DFT results

r2SCAN + SOC gives Zr6FeZn (I4/mmm) a magnetocrystalline anisotropy coefficient of 0.046 MJ/m³ and an E_MCA of 0.047 meV per magnetic atom.